With HSE06, we obtain for yttrium titanium nitride (Y$_{2}$TiN$_{3}$) (Cmmm) an electronic density of states near the Fermi level (within about 0.4 eV) of 0.226 states/eV per atom. With LDA+SOC, we obtain for UPd2Si2 (I4/mmm) an electronic density of states near the Fermi level (within about 0.4 eV) of 1.419 states/eV per atom, a maximum spin magnetic moment on a single atom of 1.426 μB and a maximum magnitude of the site-projected orbital moment of 2.296 μB. When UPd2Si2 (I4/mmm) is measured, the ordered moment is 1.9 μB (ThCr2Si2 type, for U, 8 K, elastic neutron scattering). With WC, we obtain for ordered NiS$_{0.5}$Se$_{0.5}$ (P-4m2) an electronic density of states near the Fermi level (within about 0.4 eV) of 0.806 states/eV per atom. With r2SCAN, we obtain for MgPt2 (Pnma) an electronic density of states near the Fermi level (within about 0.4 eV) of 0.407 states/eV per atom. With r2SCAN+rVV10, we obtain for zirconium tantalum vanadium sulfide (ZrTa$_{2}$VS$_{8}$) (P2/m) an electronic density of states near the Fermi level (within about 0.4 eV) of 0.361 states/eV per atom, a spin polarisation near the Fermi level of 40.66 % and a maximum spin magnetic moment on a single atom of 1.687 μB. With WC, we obtain for MnFe8Pt3 (Pmmm) (remark: not the ground state) an electronic density of states near the Fermi level (within about 0.4 eV) of 1.418 states/eV per atom, a spin polarisation near the Fermi level of -9.21 % and a maximum spin magnetic moment on a single atom of 2.546 μB. Calculations on Ta12RhAuSb2 (Pmm2) (-0.8% biaxial strain in the (001) plane) with r2SCAN+SOC yield an electronic density of states near the Fermi level (within about 0.4 eV) of 0.732 states/eV per atom, a strain energy E$_{s}$ of 3.301 meV atom⁻¹ and a mean in-plane stress σ$_{∥}$ (positive = tensile) of -3.771 GPa. With LDA, we obtain for vanadium tin telluride (VSn$_{4}$Te$_{10}$) (P-3m1) an electronic density of states near the Fermi level (within about 0.4 eV) of 0.768 states/eV per atom, a spin polarisation near the Fermi level of 21.48 % and a maximum spin magnetic moment on a single atom of 2.369 μB. With PBEsol, we obtain for Zr3O5 (C2/c) (remark: doubtful: the average over energy may be far from the value at the Fermi level itself, and can even change the other way) an electronic density of states near the Fermi level (within about 0.4 eV) of 0.379 states/eV per atom. Calculations on Sb3Te4 (P63/m) with r2SCAN+SOC yield an electronic density of states near the Fermi level (within about 0.4 eV) of 0.460 states/eV per atom. With r2SCAN, we obtain for intermetallic In$_{7}$Pb$_{5}$ (Pmm2) (ε$_{biax}$ = +0.75% in the (001) plane) an electronic density of states near the Fermi level (within about 0.4 eV) of 0.452 states/eV per atom and a mean in-plane stress σ$_{∥}$ (positive = tensile) of 0.366 GPa. With HSE06, we obtain for lanthanum manganese platinum arsenide (La$_{2}$MnPt$_{3}$As$_{4}$) (P-4m2) (FM) an electronic density of states near the Fermi level (within about 0.4 eV) of 0.245 states/eV per atom, a spin polarisation near the Fermi level of 5.47 % and a maximum spin magnetic moment on a single atom of 4.289 μB.